crystal & space group & system & method & remark & result \\
\hline
YP & Pm3̄m, No. 221 & - & MS2 & doubtful & mean Fermi velocity 4.059 10⁵ m/s \\
IrSr₂Ge & R3m, No. 160 & - & LDA & doubtful & mean Fermi velocity 3.787 10⁵ m/s \\
Np & P4/nmm & +3% biaxial strain in the (001) plane, other dimensions held & r2SCAN & doubtful & mean Fermi velocity 1.936 10⁵ m/s \\
NaBi & P63/mmc & - & r2SCAN & - & mean Fermi velocity 4.203 10⁵ m/s \\
L12 Pt₃Ti & Pm3̄m, No. 221 & +1% uniaxial strain along [001] & LDA & - & mean Fermi velocity 2.351 10⁵ m/s \\
Bi & Pnma, No. 62 & at 4 GPa & optPBE-vdW & - & mean Fermi velocity 6.188 10⁵ m/s \\
CsCl-type CoSi & - & -1.6% uniaxial strain along [001] & rSCAN & - & mean Fermi velocity 2.526 10⁵ m/s; spin polarisation near the Fermi level -65.96 %; largest spin moment on one atom 0.920 μB \\
B11 TiAg & P4/nmm & - & WC & doubtful & mean Fermi velocity 2.447 10⁵ m/s \\
IrCr₃ & Pm3̄m, No. 221 & - & r2SCAN & - & mean Fermi velocity 4.153 10⁵ m/s; shear modulus (Hill average) 113.1 GPa; Young's modulus (Hill average) 301.7 GPa; elastic constant C11 393.4 GPa; elastic constant C12 257.1 GPa; elastic constant C44 158.8 GPa \\
GaCuPd₂ & P4/mmm, No. 123 & -1.6% biaxial strain in the (001) plane & MGGAC & doubtful & mean Fermi velocity 6.084 10⁵ m/s \\
WCo2Ni & P4/mmm & - & MS1 & - & mean Fermi velocity 2.293 10⁵ m/s \\
In2AsP & P4/mmm & +0.75% shear strain between [001] and [110] & r2SCAN & doubtful & mean Fermi velocity 6.342 10⁵ m/s \\
ordered Mg₀.₅Cd₀.₅Ag & P4/mmm, No. 123 & - & LAK & doubtful & mean Fermi velocity 12.52 10⁵ m/s \\
GaAu₂Mg & Fm3̄m, No. 225 & +2.4% biaxial strain in the (001) plane & r²SCAN+D4 & doubtful & mean Fermi velocity 11.43 10⁵ m/s \\
AlAgPtRu & F4̄3m, No. 216 & - & r2SCAN & - & mean Fermi velocity 3.837 10⁵ m/s; spin polarisation near the Fermi level -49.47 %; largest spin moment on one atom 1.290 μB \\
AgPd₂Mg & Fm3̄m, No. 225 & - & PBEsol & doubtful & mean Fermi velocity 9.452 10⁵ m/s \\